InGaZnO4 in the amorphous state, O atom (bonded to 3 In and 1 Ga; 3.04 Å from the defect) at interstitial H (charge +1; as a hydroxyl; nearest metals Ga at 2.4 Å, In at 2.5 Å, In at 2.7 Å, In at 2.9 Å and In at 3.0 Å) / LAK on r²SCAN geometries (remark: such values missed their lab check; a learned potential made the glass) / ¹⁷O quadrupolar coupling constant C_Q: 3.38 MHz